Crystal & Symmetry & Case & Theory & Result \\
\hline
Mo$_{3}$Pt$_{3}$Co$_{2}$ & Pmm2 & +1.5% shear strain between [001] and [100] & PBEsol & density of states within about 0.2 eV of the Fermi level 0.986 states/eV per atom; spin polarisation near the Fermi level -20.18 %; largest spin moment on one atom 1.399 μB; energy relative to the unstrained cell 1.101 meV/atom; shear stress 1.685 GPa \\
Ag$_{7}$Ga & Pmmm & - & GFN1-xTB (tight binding) & shear modulus (Hill average) 19.69 GPa; Young's modulus (Hill average) 55.30 GPa; Poisson's ratio (Hill average) 0.404; longitudinal speed of sound in a polycrystal 3.659 km/s; transverse speed of sound in a polycrystal 1.467 km/s; elastic Debye temperature 186.4 K \\
SnGeSi$_{3}$ & C2/m & - & GFN1-xTB (tight binding) & lowest optical phonon at the zone centre (negative if imaginary) 42.19 cm⁻¹ \\
SrCdW$_{2}$O$_{8}$ & I-4 & - & GAM & volume 14.4 Å³/atom \\